First-principles data

r2SCAN+U gives monazite lanthanum chromate(V) (remark: the magnetic order is undecided) a magnetic moment of 0.17 Bohr magnetons per atom.